Calculated properties

NiAgCu2 (I4/mmm) by DFT-LDA (remark: doubtful: it includes the strain energy of another functional's geometry) → heat of formation 0.13 eV atom⁻¹
cobalt gallium germanide CoGaGe, (110) slab, thickness t ≈ 10 Å (ordered-cell indices), Mn substitution at the outermost Co sites by AM05 → density of states N(E) averaged over approximately E$_{F}$ ± 0.2 eV 0.631 states/eV per atom, spin polarisation in the vicinity of the Fermi level 0.05 %, largest local spin magnetic moment μ$_{spin}$ 3.263 μB
Sr-Sn compound SrSn$_{4}$ (C2/c) by LAK → density of states N(E) averaged over approximately E$_{F}$ ± 0.4 eV 0.437 states/eV per atom
palmierite-type Sr$_{3}$V$_{2}$O$_{8}$, Sr-site Ir (Ir$_{Sr}$) (10-fold site), 1 in every 6 substituted by r2SCAN meta-GGA (remark: doubtful: differences from other cells or methods may come from unequal k-meshes, smearings or other settings) → largest local spin magnetic moment μ$_{spin}$ 1.933 μB
strontium calcium zinc silicide SrCa$_{2}$Zn$_{2}$Si$_{2}$ (R$\bar{3}$m), (11$\bar{2}$0)-oriented surface, 4.2 Å thick by r2SCAN meta-GGA → mean nearest-neighbour (NN) spacing 2.646 Å, slab thickness between the outermost nuclei 2.191 Å, minimum atomic pair distance r$_{min}$ 2.347 Å
Li$_{2}$BaSiTe$_{4}$ (100) surface (I$\bar{4}$2m), 15.0 Å thick by HSEsol → E$_{vac}$ − E$_{VBM}$ 5.92 eV
In$_{3}$Ga$_{3}$P$_{2}$As$_{4}$ (C222) by MACE-MPA-0+D3(BJ) (machine-learned potential) → G$_{VRH}$ 28.03 GPa, aggregate Young's modulus Y (VRH) 73.77 GPa, highest Γ-point phonon frequency of the simulation cell 329.9 cm^-1, isotropic Poisson ratio (VRH) 0.316, H$_{V}$ (empirical estimate) 4.232 GPa, polycrystalline P-wave velocity 4.521 km/s
CdHgSSe (P3m1), P substituting for S (next to 4 Cd), 1 in 9 by BEEF-vdW (remark: doubtful: it includes the strain energy of another functional's geometry) → energy of substitution 2.32 eV
tungsten boride WB$_{4}$ (P6$_{3}$/mmc), (10$\bar{1}$0)-oriented surface, 7.6 Å thick by r2SCAN meta-GGA → mean nearest-neighbour (NN) spacing 1.798 Å, slab thickness between the outermost nuclei 5.793 Å, minimum atomic pair distance r$_{min}$ 1.651 Å
yttrium scandium selenide YScSe$_{2}$ (P$\bar{3}$m1), neutral Sc-on-Y antisite (ScY), vs. pure elements, 36 atoms/cell by r2SCAN+SOC (remark: doubtful: it includes the strain energy of another functional's geometry) → formation energy E$_{f}$ 0.41 eV
HfTiN (P3m1), (11-20) surface, 12.4 Å film by HSE06 hybrid DFT → calculated energy gap 0.00 eV
MgHg3Zn2Te6 (P3m1), Ga substituting for Hg (site 1 of 3), 1 in 9 by r2SCAN meta-GGA → unit-cell parameter a 4.526 Å, c 22.19 Å, ⟨d⟩ from the doped site to its 4 NNs 2.701 Å, change in average atomic volume -0.125 %
Y-Sc-Al compound Y$_{3}$ScAl$_{4}$ (P4/mmm), Al-site Zn (ZnAl) (8-fold site), 1 in every 16 substituted by r2SCAN+D3(BJ) → density of states N(E) averaged over approximately E$_{F}$ ± 0.4 eV 0.438 states/eV per atom
Fe-Co-Ni compound FeCo$_{6}$Ni$_{2}$ (Immm) by EAM (force field) → lowest zone-centre optic mode frequency (negative when imaginary) 106.1 cm^-1
iron tantalum telluride FeTaTe$_{3}$ (P2$_{1}$/m), freestanding sheet, 1-layer-thick film by rev-vdW-DF2 → mean nearest-neighbour (NN) spacing 2.669 Å, out-of-plane distance between the outermost atoms 4.633 Å, unit-cell parameter a 3.430 Å, b-axis length 10.28 Å
LiNbO3-type ZnGeO$_{3}$, Ge-site Sn (SnGe), 1 in every 8 substituted by DFT-LDA (remark: doubtful: it includes the strain energy of another functional's geometry) → energy of substitution 0.38 eV
Na2YBiTe4 (P2/m) by r2SCAN meta-GGA → unit-cell parameter a 7.745 Å, b-axis length 4.451 Å, c 7.942 Å
ordered Hf$_{0.5}$Zr$_{0.5}$B$_{2}$ (P6/mmm), Zr-site Ti (TiZr), 1 in every 4 substituted by SCAN+rVV10 → density of states N(E) averaged over approximately E$_{F}$ ± 0.4 eV 0.098 states/eV per atom
A15 V3Sb (Pm-3n), Pb substituting for Sb, 1 in 8 by r2SCAN+SOC (remark: doubtful: it includes the strain energy of another functional's geometry) → energy of substitution 1.69 eV
In2Ga2NSb3 (C2), S substituting for N, 1 in 4 by PET-OMAD-S (machine-learned potential) → energy of substitution -1.06 eV
AcHO$_{2}$ (100) surface (P2$_{1}$), 12.7 Å thick by SevenNet-l3i5 (machine-learned potential) (remark: doubtful) → surface energy γ 0.45 J m-2
Nb3In (Pm-3n), Ir substituting for In, 1 in 8 by r2SCAN meta-GGA (remark: doubtful) → energy of substitution -1.70 eV
calcium tin oxide Ca$_{9}$Sn$_{3}$O$_{2}$ (P$\bar{3}$m1), Ca-site Mg (MgCa) (14-fold site), 1 in every 18 substituted by r2SCAN+D3(BJ) → calculated largest spacing between adjacent energy levels near the Fermi level 0.209 eV, calculated electronic gap between occupied and empty levels 0.209 eV
magnesium titanium nitride MgTiN$_{2}$ (R$\bar{3}$m), (11$\bar{2}$0)-oriented surface, 7.5 Å thick by r2SCAN meta-GGA → E$_{vac}$ − E$_{VBM}$ 4.22 eV